First-principles data

formula & space group & system & functional & remark & result \\
\hline
the aqueous cleavage of the Si-N bond of Si(NH2)2-NH in the ring Si(NH2)2NH(SiH2NH)2 (a cluster model of silicon nitride) by water (helped by H3PO4) & - & 3 further explicit waters, etchant at 1 mol/L, associative path & ωB97M-V/SMD//B3LYP-D4 & this method missed its lab check & electronic energy change on forming the reactant complex from the isolated reactants -82.7 kJ/mol; ΔE$_{elec}$ of TS1 (Si-O formation) vs. separated reactants -57.1 kJ/mol; ΔE$_{el}$ (separated reactants → INT1 adduct) -71.1 kJ/mol; electronic energy of TS2 (2 H transfers) relative to the separated reactants -69.5 kJ/mol; electronic energy of the adduct intermediate IM2 with respect to the separated reactants -133.5 kJ/mol; electronic energy of the third saddle point (H transfer) relative to the separated-reactant limit -103.3 kJ/mol \\
reaction [As(H$_{2}$PO$_{4}$)(OH)$_{2}$](aq) ⇌ [As(HPO$_{4}$)(OH)$_{2}$]⁻(aq) + H⁺(aq) & - & ligand, in any protonation state: phosphate & ωB97M-V/SMD//B3LYP-D4 with 12 explicit outer waters plus a DLPNO-CCSD(T) correction found without them & the same calculation in ωB97M-V/SMD missed its lab check; the method's mean absolute error on like measurements is 1.9 log units & pKa value at 25 °C 0.3 \\
β-Si3N4(0001) with 6.0 NH2 and 6.0 NH per nm² & - & Zn atom (bonded to 2 C, and to N of the surface) of intact adsorbed ZnMe2, coverage 0.67 per nm² & r2SCAN ΔSCF on r2SCAN+rVV10 geometries & not checked against measurements & core-level Zn 2p3/2 binding-energy shift (relative to Zn bonded to 2 C in gaseous ZnMe2) -3.21 eV; initial-state part of the Zn 2p3/2 shift (relative to Zn bonded to 2 C in gaseous ZnMe2) -1.96 eV; final-state (screening) part of the Zn 2p3/2 shift (relative to Zn bonded to 2 C in gaseous ZnMe2) -1.25 eV \\
lithium metaniobate & R3c & LiNbO3-type structure, in hydrostatic tension & r2SCAN meta-GGA & past the first instability in r2SCAN & strain energy at 4.5% mean linear strain 52.5 meV per atom; strain energy at 5% mean linear strain 62.6 meV per atom; strain energy at 5.5% mean linear strain 72.8 meV per atom; strain energy at 6% mean linear strain 83.5 meV per atom; strain energy at 7% mean linear strain 104.4 meV per atom; strain energy at 8% mean linear strain 124.9 meV per atom \\
Si0.5Ge0.5(100), with OH on each dimer's Si and H on its Ge, on alternate sides of the row & - & reaction O-H* + HfCl4 → O-HfCl3* + HCl (first ligand exchange), surface supercell of 1.22 nm² & transition-state theory on RPBE//r2SCAN+rVV10 & r2SCAN+rVV10 missed its lab check on barriers; one random arrangement of the alloy & log10 of the gas-surface reaction rate in s⁻¹ per free site at a reactant gas pressure of 1 Torr and 300 °C -5.0; log10 of the gas-surface reaction rate in s⁻¹ per free site at a reactant gas pressure of 1 Torr and 400 °C -4.1 \\
Ir(111) with a quarter monolayer of O adsorbed at fcc hollows in a (2×2) pattern & - & B atom (bonded to O and 3 Ir of the surface) of reacted BH3 (split into B (on Ir and O), 2 × H (on Ir) and OH (with O from the slab, with no bond to the surface)), surface coverage 0.98 nm⁻² & r2SCAN ΔSCF on r2SCAN+rVV10 geometries & not checked against measurements; other products may be lower & XPS chemical shift of B 1s vs. B bonded to 3 H in BH$_{3}$(g) (adsorbate-free surface work function added) -2.34 eV; initial-state (IS) shift of the B 1s core-electron binding energy from that of B attached to 3 H in gaseous BH$_{3}$, corrected by adding the adsorbate-free surface's work function 2.48 eV; relaxation contribution to the B 1s chemical shift relative to B bonded to 3 H in the free BH$_{3}$ molecule, after addition of the adsorbate-free substrate's work function -4.82 eV \\
EtSH adsorbed on bare monoclinic HfO2(001) & - & 0.95 intact molecules per nm² & HSE06-D3//r2SCAN+rVV10 & not checked against measurements; the surface is metastable, as it has a lower form; at best metastable, as a reacted form is lower in r2SCAN+rVV10 & E$_{slab}$+ads − E$_{slab}$ − E$_{ads}$,free -1.34 eV \\
glassy Ga$_{2}$O$_{3}$ & - & O atom (bonded to 3 Ga at 1.87 to 1.93 Å) (the higher in coupling of 2 such), defect-free quenched configuration #1 & HSE06 on r2SCAN geometries & such values missed their lab check; a learned potential made the glass & NQCC C_Q for ¹⁷O 6.86 MHz \\
reaction IrH(CO)$_{4}$⁺(g) → Ir(CO)$_{4}$⁺(g) + H(g) & - & - & ωB97M-V//ωB97X-D3(BJ) & not checked against measurements & dissociation energy (T = 0 K) 1.81 eV \\
TiN(111), with a full layer of O in the places of the next N, and H on one O in three & - & surface O atom (bonded to 3 Ti; accepting an H bond from N; 0.1 Å below the adsorbate-free surface's top heavy atom) beside intact adsorbed NMe3, coverage 1.08 per nm² & PBEsol ΔSCF on r2SCAN+rVV10 geometries & its lab check passed, but had no case like this; an idealized termination; the hole is probably overscreened in this small cell & O 1s XPS peak position on a Fermi-referenced binding-energy scale calibrated with one measured line 530.76 eV \\
Al3Zr & I4/mmm & randomly placed Al atoms on Zr sites, D023 structure, 12.0 per 100 lattice sites, or 48% of the Zr sites & DFT (PBEsol) & - & ρ$_{calc}$ 3.48 g/cm3; (V − V$_{perfect}$)/V$_{perfect}$ at equal number of lattice sites (uncertainty ≥ 0.5 pp) -1.2 % \\
the gas-phase dissociative electron attachment e⁻ + MnMe(CO) → Mn(CO) + CH3⁻ & - & - & PBE0-D3(BJ)//ωB97X-D3(BJ) & not checked against measurements; a structure keeps a stray imaginary mode; a ligand is only loosely held, with no true bond & thermochemical threshold E$_{th}$(0 K) 2.52 eV \\
MoI$_{4}$ on Si-terminated Mo$_{5}$Si$_{3}$(110) & - & - & r2SCAN+rVV10//rev-vdW-DF2 & the same calculation in rev-vdW-DF2 missed its lab check; some starts fell apart, so it may be short-lived & chemisorption or physisorption energy (negative if bound) -3.50 eV; formation energy w.r.t. Mo(s) + HI(g) + H$_{2}$(g) -4.86 eV \\
isolated Re⁰–Bi⁰ atom pair & - & interaction energy as a fraction of the bare internuclear repulsion, lowest state identified & scalar-relativistic r2SCAN & not checked against measurements; lacks spin-orbit coupling, which matters here & screening function at r = 2 Å 6.26e-05; screening function at r = 2.2 Å -1.25e-05; screening function at r = 2.4 Å -4.17e-05 \\
Si(100)-(2×1), with one H on each dimer atom & - & band of the Si-H stretch of SiH bonded to Ru and three Si (one mode per cell) at the reacting site after the step Si-H* + RuCp2 → Si-Ru(C5H5)* + CpH, 1.2 nm² cell & DFT (PBEsol) & the product may have lower forms & average bond length for the stretching mode 1.529 Å \\
HCOOH/Ru(10$\bar{1}$1) adsorption system & - & - & rev-vdW-DF2 & - & adsorption-induced change in zero-point energy 0 eV; Bader charge on the adsorbate (net) -0.67 e; adsorption-induced work function shift Δφ for a surface area of 0.93 nm² per adsorbate -0.44 eV; wavenumber of the stiffest harmonic adsorbate mode 3441 cm^-1 \\